First-principles data

r²SCAN predicts that the (11$\bar{2}$0) surface plane of IrPd$_{2}$NiSi$_{2}$ (space group P3m1) (4.0-Å-thick slab) (remark: doubtful: it includes the strain energy of another functional's geometry) has a surface formation energy of 1.77 J m-2.

GGA-PBE predicts that Ga5AlAsSb5 (space group Cm) has a ΔE$_{f}$ of -0.17 eV per atom.